Simulation summary

With DFT-HSE06, we obtain for an O atom (bonded to 2 Al at 1.75 to 1.76 Å and 1 Hf at 2.11 Å; 2.4 Å from the defect's centre; 0.9 Å into the amorphous Al2O3 from the interface) at interstitial H (charge -1; 0.2 Å into the amorphous HfO2 from the interface) in a stack of a-HfO2 on a-Al2O3 (remark: one small model of the interface; includes a wider rearrangement of the stack) a net charge on O from ground-state IAO population analysis of -0.85 e.
Calculations on an O atom (bonded to 2 Si at 1.62 to 1.65 Å with an angle of 150°; 3.2 Å from the defect's centre; 0.7 Å into the amorphous SiO2 from the interface) at a Si dangling bond (backed by three O) (charge 0; spin moment 1 μB; 3.2 Å into the amorphous SiO2 from the interface) in a stack of SiO2 on the (001) surface of Si0.5Ge0.5 constrained in plane to the silicon lattice with DFT-HSE06 (remark: one small model of the interface; the alloy is an ordered stand-in) yield a net charge on O from ground-state IAO population analysis of -0.90 e.
Calculations on an O atom (bonded to 1 H at 0.98 Å, 1 Zn at 1.99 Å and 1 Hf at 2.12 Å; bonded to the added H; 0.1 Å into the amorphous HfO2 from the interface) at an O vacancy with added 2 H (charge +4; at the interface) in a stack of a-HfO2 on a-In3GaZn2O8 with DFT-HSE06 (remark: one small model of the interface; includes a wider rearrangement of the stack; the passivant doesn't stay bonded at the defect) yield a net charge on O from ground-state IAO population analysis of -0.94 e.
With DFT-HSE06, we obtain for an O atom (bonded to 2 Si at 1.59 to 1.67 Å with an angle of 139°; 3.5 Å from the defect's centre; 0.8 Å into the amorphous SiO2 from the Si/SiO2 interface at the channel's lower face) at a Si dangling bond (backed by three Si) (charge -1; 0.4 Å into the Si from the Si/SiO2 interface at the channel's lower face) in a stack of ZrO2/SiO2 on Si(001) (remark: one small model of the interface) a net charge on O from ground-state IAO population analysis of -0.91 e.
With DFT-HSE06, we obtain for an O atom (bonded to 3 Ga at 1.84 to 1.92 Å; 1.3 Å into the β-Ga2O3 from the interface) in a stack of amorphous SiO2 on the (001) surface of β-Ga2O3 (remark: one small model of the interface) a net charge on O from ground-state IAO population analysis of -0.75 e.
Calculations on an O atom (bonded to 3 Al at 1.78 to 1.85 Å; 3.5 Å from the defect's centre; 1.4 Å into the amorphous Al2O3 from the interface at the N face (000-1) of GaN) at an N dangling bond (backed by three Ga) with O in place of the N (charge 0; 1.2 Å into the GaN from the interface at the N face (000-1) of GaN) in a stack of Al2O3 on GaN(0001) with DFT-HSE06 (remark: one small model of the interface; the glass has partly ordered) yield a net charge on O from ground-state IAO population analysis of -0.88 e.
Calculations on an O atom (bonded to 3 Hf at 2.00 to 2.20 Å; 2.7 Å from the defect's centre; 4.8 Å into the amorphous HfO2 from the SiO2/HfO2 interface nearest the channel's lower face) at interstitial H (charge -1; 3.7 Å into the amorphous HfO2 from the SiO2/HfO2 interface nearest the channel's lower face) in a stack of HfO2/SiO2 gate stack on Si(110) with DFT-HSE06 (remark: one small model of the interface; includes a wider rearrangement of the stack) yield a net charge on O from ground-state IAO population analysis of -0.77 e.
With DFT-HSE06, we obtain for an O atom (bonded to 3 Al at 1.71 to 1.87 Å; 1.8 Å from the defect's centre; 1.5 Å into the amorphous Al2O3 from the interface) at an O vacancy with added 2 H (charge 0; 2.2 Å into the amorphous Al2O3 from the interface) in a stack of amorphous Al2O3 on amorphous SiO2 (remark: one small model of the interface) a net charge on O from ground-state IAO population analysis of -0.92 e.
With DFT-HSE06, we obtain for an O atom (bonded to 1 H at 1.03 Å and 3 In at 2.15 to 2.22 Å; bonded to the added H; 5.0 Å into the amorphous In2O3 from the interface) at N on O's site with added H (charge +6; 4.6 Å into the amorphous In2O3 from the interface) in a stack of amorphous HfO2 on amorphous In2O3 (remark: one small model of the interface; includes a wider rearrangement of the stack; an unsure alignment; atoms move off their sites) a net charge on O from ground-state IAO population analysis of -0.75 e.
With DFT-HSE06, we obtain for an O atom (bonded to 1 H at 1.00 Å, 1 Zn at 2.00 Å and 2 In at 2.12 to 2.49 Å; bonded to the added H; 6.6 Å into the amorphous In3GaZn2O8 from the other interface) at W on In's site with added H (charge +3; spin moment 1 μB; 7.0 Å into the amorphous In3GaZn2O8 from the interface) in a stack of amorphous Al2O3 on amorphous In3GaZn2O8 (remark: one small model of the interface; includes a wider rearrangement of the stack) a net charge on O from ground-state IAO population analysis of -0.86 e.
With DFT-HSE06, we obtain for an O atom (bonded to 2 Si at 1.61 to 1.62 Å with an angle of 126°; 2.0 Å from the defect's centre; 5.3 Å into the amorphous SiO2 from the interface) at a Si dangling bond (backed by three O) with added F (charge 0; 4.6 Å into the amorphous SiO2 from the interface) in a stack of (110)Si/SiO2 structure (remark: one small model of the interface) a net charge on O from ground-state IAO population analysis of -0.92 e.
Calculations on an O atom (bonded to 1 Si at 1.67 Å, 1 Zn at 1.89 Å and 1 In at 2.08 Å; 2.6 Å from the defect's centre; 0.5 Å into the amorphous SiO2 from the interface) at an O vacancy with added 2 F (charge 0; 1.8 Å into the amorphous SiO2 from the interface) in a stack of amorphous InGaZnO4 with an amorphous SiO2 overlayer (model #2) with DFT-HSE06 (remark: one small model of the interface) yield a net charge on O from ground-state IAO population analysis of -1.00 e.
With DFT-HSE06, we obtain for an O atom (bonded to 1 C at 1.11 Å; bonded to the added C; 6.0 Å into the amorphous SiO2 from the interface) at interstitial C (charge +2; 5.2 Å into the amorphous SiO2 from the interface) in a stack of SiO2/4H-SiC(1-100) interface (remark: one small model of the interface; atoms move off their sites) a net charge on O from ground-state IAO population analysis of -0.03 e.
With DFT-HSE06, we obtain for an O atom (bonded to 3 Al at 1.78 to 1.83 Å; 2.6 Å from the defect's centre; 2.3 Å into the amorphous Al2O3 from the interface) at an O vacancy (charge 0; at the interface) in a stack of orthorhombic Hf0.5Zr0.5O2(100) slab supported on non-crystalline Al2O3 (remark: one small model of the interface; the alloy is an ordered stand-in) a net charge on O from ground-state IAO population analysis of -0.90 e.
With HSE06 on HSE06+D3(BJ) geometries, we obtain for an O atom (bonded to 4 Hf at 2.13 to 2.35 Å; 2.1 Å from the defect's centre; 6.3 Å into the amorphous HfO2 from the interface) at an O vacancy (charge +2; 4.2 Å into the amorphous HfO2 from the interface) in a stack of non-crystalline HfO2 on top of a single WSe2 monolayer (remark: one small model of the interface; atoms move off their sites) a net charge on O from ground-state IAO population analysis of -0.81 e.
With DFT-HSE06, we obtain for an O atom (bonded to 2 Zn at 1.97 to 2.04 Å and 1 In at 2.05 Å; 2.8 Å from the defect's centre; 5.5 Å into the amorphous InGaZn4O7 from the interface) at an O vacancy (charge +2; 5.5 Å into the amorphous InGaZn4O7 from the interface) in a stack of a-HfO2 on a-InGaZn4O7 (remark: one small model of the interface; includes a wider rearrangement of the stack) a net charge on O from ground-state IAO population analysis of -1.15 e.